m-hafnium(IV) oxide, complex formed by an interstitial N atom and Si substituting for Hf (N_i–Si_Hf), charge +1, C1 symmetry, local vibrational mode: the 2nd highest of 4, mainly a stretch of O-Si / RPBE at r2SCAN's lattice (remark: its lab check passed, but had no case like this) / vibrational frequency in the harmonic approximation: 956 1/cm